HSE06 hybrid DFT predicts that a hydrogen interstitial (Hᵢ) in beta-Si₃N₄ in P6₃/m, No. 176 (charge 0, spin 1/2, about C3h symmetry, nucleus: Si with 4 N at 1.73 to 1.74 Å, 3.96 Å from the atom with the most spin, mean of 6 alike) (remark: this charge is never the stable one) has a local spin population from Voronoi analysis of 0.000 electrons. PBEsol on HSE06 geometries predicts that an osmium interstitial (Osᵢ) in Si (charge +1, spin 1/2, about D2d symmetry, nucleus: Si with 4 Si at 2.35 Å, 5.95 Å from the atom with the most spin, mean of 4 alike) (remark: sensitive to the k-mesh) has a local spin population from Voronoi analysis of 0.009 electrons. DD-PBE0 on HSE06 geometries predicts that the boron–boron complex (BSi–BSi) in α-quartz SiO₂ in P3₂21, No. 154 (charge -1, spin 1/2, about C1 symmetry, nucleus: Si with 4 O at 1.59 to 1.63 Å, 3.42 Å from the atom with the most spin) has a local spin population from Voronoi analysis of 0.000 electrons. PBEsol on HSE06 geometries predicts that Cl on C's site next to a vacancy of C in 4H-SiC in P63mc (4H polytype, charge +2, spin 1/2, on the quasi-cubic site of C and the quasi-cubic site of C, about C1 symmetry, nucleus: Si with 3 C at 1.87 to 1.91 Å and 1 Si at 2.62 Å, 3.2 Å from the atom with the most spin) has a local spin population from Voronoi analysis of 0.164 electrons. HSE06 hybrid DFT gives the fluorine–fluorine complex (F_{O}–Fᵢ) in monoclinic HfO₂ in P2₁/c, No. 14 (charge +1, spin 1/2, on the O site with 3 Hf at a mean 2.08 Å, about C1 symmetry, nucleus: Hf with 7 O at 2.04 to 2.24 Å, 4.24 Å from the atom with the most spin) (remark: a lower, rearranged state exists) a local spin population from Voronoi analysis of 0.006 electrons, an atomic p spin population ρ_p (PAW sphere) of 0.001 electrons and a N_d↑ − N_d↓ in the atom's PAW sphere of 0.004 electrons.